r²SCAN gives the copper platinum oxide Cu$_{2}$Pt$_{3}$O$_{8}$ (C2/m, monoclinic) a largest site-resolved magnetic moment of 0.54 μB, a magnetization of 0.16 T, a magnitude of the spin polarisation P at the Fermi energy of 100 % and an energetic preference for ferromagnetism over the lowest-lying alternative ordering of 5 meV per magnetic atom.

r²SCAN predicts that the tin vanadium nitride SnV$_{3}$N$_{3}$ (R$\bar{3}$c, rhombohedral) has a largest site-resolved magnetic moment of 0.44 μB, a magnetization of 0.00 T, a magnitude of the spin polarisation P at the Fermi energy of 0.0 % and an energetic preference for ferromagnetism over the lowest-lying alternative ordering of -4.7 meV per magnetic atom.

r²SCAN gives URuPN (P4/nmm) a largest site-resolved magnetic moment of 1.43 μB, a magnetization of 0.33 T, a magnitude of the spin polarisation P at the Fermi energy of 61 % and an energetic preference for ferromagnetism over the lowest-lying alternative ordering of 37 meV per magnetic atom.

r²SCAN gives the rubidium silver copper fluoride Rb$_{2}$AgCuF$_{6}$ (I4/mmm, tetragonal) a largest site-resolved magnetic moment of 1.04 μB, a magnetization of 0.00 T and an energetic preference for ferromagnetism over the lowest-lying alternative ordering of -52 meV per magnetic atom.

r²SCAN gives Gd$_{2}$SiS (I4$_{1}$/amd, tetragonal) a largest site-resolved magnetic moment of 7.04 μB, a magnetization of 0.00 T, a magnitude of the spin polarisation P at the Fermi energy of 0.0 % and an energetic preference for ferromagnetism over the lowest-lying alternative ordering of -12 meV per magnetic atom.

r²SCAN gives the cesium manganese iron antimonide CsMnFeSb$_{2}$ (P4$_{2}$/mmc, tetragonal) a largest site-resolved magnetic moment of 3.90 μB, a magnetization of 0.00 T, a magnitude of the spin polarisation P at the Fermi energy of 0.0 % and an energetic preference for ferromagnetism over the lowest-lying alternative ordering of -280 meV per magnetic atom.

HSE predicts that SmCrTeO$_{6}$ (P$\bar{3}$1c, trigonal) (remark: 4f moments left out) has a largest site-resolved magnetic moment of 2.45 μB, a magnetization of 0.00 T and an energetic preference for ferromagnetism over the lowest-lying alternative ordering of -4 meV per magnetic atom.

GGA-PBE gives the rubidium iron chloride RbFe$_{2}$Cl$_{7}$ (P2$_{1}$, monoclinic) a largest site-resolved magnetic moment of 3.57 μB, a magnetization of 0.00 T and an energetic preference for ferromagnetism over the lowest-lying alternative ordering of -60 meV per magnetic atom.

r2SCAN+U gives Sr2CoO2(BO3) (P1) a largest site-resolved magnetic moment of 2.94 μB.

r2SCAN+U gives NiGeF$_{6}$ (R$\bar{3}$, rhombohedral) a largest site-resolved magnetic moment of 1.77 μB, a magnetization of 0.00 T and an energetic preference for ferromagnetism over the lowest-lying alternative ordering of -1 meV per magnetic atom.

r²SCAN gives Na2MnF4 (P-3) (remark: the magnetic order is undecided) a largest site-resolved magnetic moment of 4.21 μB, a magnetization of 0.21 T and an energetic preference for ferromagnetism over the lowest-lying alternative ordering of -22 meV per magnetic atom.

GGA-PBE gives the rubidium strontium gadolinium oxide Rb$_{3}$Sr$_{2}$Gd$_{3}$O$_{8}$ (R$\bar{3}$m, rhombohedral) a largest site-resolved magnetic moment of 6.81 μB, a magnetization of 0.29 T and an energetic preference for ferromagnetism over the lowest-lying alternative ordering of -4 meV per magnetic atom.